First-principles data

1. GaN, sulfur–fluorine defect pair (S_N–Fᵢ), charge 0, Cs symmetry, local vibrational mode: the 4th highest of 7, in a phonon gap: DFT (r2SCAN) share of the mode's kinetic energy (on the defect's F) 0.68, share of the mode's kinetic energy (on an N 2.34 Å from the defect's F) 0.04, share of the mode's kinetic energy (on an N 2.35 Å from the defect's F) 0.04, share of the mode's kinetic energy (on an S 2.35 Å from the defect's F) 0.03, share of the mode's kinetic energy (on an N 2.45 Å from the defect's F) 0.03, share of the mode's kinetic energy (on an N 2.44 Å from the defect's F) 0.03
2. 4H-SiC (P6₃mc, #186), complex of a carbon-on-silicon antisite and a vanadium substitutional on silicon, 4H polytype, charge +1, Cs symmetry, local vibrational mode: the highest of 6 found about its light atoms, mostly of atoms other than the defect's C, in a phonon gap: DFT (r2SCAN) (remark: the defect has a further local mode, which wasn't calculated) share of the mode's kinetic energy (on a C 1.68 Å from the defect's C) 0.14, share of the mode's kinetic energy (on a C 1.67 Å from the defect's C) 0.12, share of the mode's kinetic energy (on a C 1.66 Å from the defect's C) 0.10, share of the mode's kinetic energy (on a nearby C) 0.07
3. bixbyite In2O3 (Ia-3), W on In's site next to interstitial O, charge +1, C1 symmetry, local vibrational mode: the highest of 5, mainly a stretch of W-O: DFT (r2SCAN) share of the mode's kinetic energy (on the defect's O) 0.56, share of the mode's kinetic energy (on an O 2.39 Å from the defect's O) 0.22, share of the mode's kinetic energy (on an O 2.59 Å from the defect's O) 0.08, share of the mode's kinetic energy (on an O 2.31 Å from the defect's O) 0.04, share of the mode's kinetic energy (on an O 2.51 Å from the defect's O) 0.03, share of the mode's kinetic energy (on a W 1.83 Å from the defect's O) 0.02
4. zinc-blende InP (F-43m), N on P's site next to interstitial H, charge +1, C3v symmetry, local vibrational mode: the 3rd highest of 4, 2-fold degenerate: DFT (r2SCAN) share of the mode's kinetic energy (on the defect's N) 0.86, share of the mode's kinetic energy (on the defect's H) 0.07
5. zinc-blende GaAs (F-43m), C on As's site next to Ga on As's site, charge +1, Cs symmetry, local vibrational mode: the 3rd highest of 3, mainly a stretch of Ga-C: DFT (r2SCAN) (remark: the structure may be metastable in r2SCAN; the ground state's spin is unsure) share of the mode's kinetic energy (on the defect's C) 0.94, share of the mode's kinetic energy (on a Ga 2.06 Å from the defect's C) 0.04, angle of the motion from a ⟨111⟩ direction (for the defect's C) 9 degrees
6. ferroelectric orthorhombic HfO₂, lanthanum–hydrogen defect pair (La_Hf–Hᵢ), charge -2, C1 symmetry, local vibrational mode: the 2nd highest of 3: DFT (r2SCAN) share of the mode's kinetic energy (on the defect's H) 0.95, share of the mode's kinetic energy (on an O 2.27 Å from the defect's H) 0.03
7. Ge, phosphorus–tin defect pair (P_Ge–Sn_Ge), at the measured lattice, charge +1, C3v symmetry, local vibrational mode: the highest of 2, 2-fold degenerate: DFT (r2SCAN) share of the mode's kinetic energy (on the defect's P) 0.78, share of the mode's kinetic energy (on a Ge 2.41 Å from the defect's P, the highest in share of 3 such) 0.07, share of the mode's kinetic energy (on a Ge 2.41 Å from the defect's P, the 2nd highest in share of 3 such) 0.06, share of the mode's kinetic energy (on a Ge 2.41 Å from the defect's P, the 3rd highest in share of 3 such) 0.06
8. hexagonal La₂O₃, silicon–hydrogen defect pair (Si_La–Hᵢ), charge +2, C1 but nearly Cs symmetry, local vibrational mode: the 7th highest of 7, a bend or wag of H across its bond to O: DFT (r2SCAN) (remark: may depend on the cell's size and k-points) share of the mode's kinetic energy (on the defect's H) 0.85, share of the mode's kinetic energy (on an O 1.65 Å from the defect's Si, the higher in share of 2 such) 0.04, share of the mode's kinetic energy (on an O 1.65 Å from the defect's Si, the lower in share of 2 such) 0.04, share of the mode's kinetic energy (on an O 0.97 Å from the defect's H) 0.03, angle of the motion from the c axis (for the defect's H) 87 degrees
9. MgO (Fm-3m), B on Mg's site next to B on Mg's site, charge +2, Ci symmetry, local vibrational mode: the 8th highest of 8, shared by the defect's B and B: DFT (r2SCAN) share of the mode's kinetic energy (on an O 1.38 Å from the defect's B, the lower in share of 2 such) 0.04, share of the mode's kinetic energy (on an O 1.41 Å from the defect's B, the lower in share of 2 such) 0.04, angle of the motion from a ⟨111⟩ direction (for the other of the defect's two B) 2 degrees
10. cubic BN, nitrogen self-interstitial, charge +1, D2d symmetry, local vibrational mode: the only one, mainly a stretch of N-N: DFT (r2SCAN) share of the mode's kinetic energy (on the defect's N) 0.49, share of the mode's kinetic energy (on an N 1.24 Å from the defect's N) 0.49, angle of the motion from a ⟨100⟩ direction (for the defect's N) 1 degrees
11. zinc-blende GaP (F-43m), N on P's site next to O on P's site, charge 0, Cs symmetry, local vibrational mode: the 3rd highest of 5: DFT (r2SCAN) share of the mode's kinetic energy (on the defect's N) 0.87, share of the mode's kinetic energy (on a Ga 2.06 Å from the defect's N) 0.04, angle of the motion from a ⟨111⟩ direction (for the defect's N) 3 degrees